Calculated properties

According to DFT-r2SCAN, trigonal BGa3N3P (space group P3m1, trigonal) has a length of lattice vector a of 3.182 Å and a unit-cell edge length c of 10.55 Å.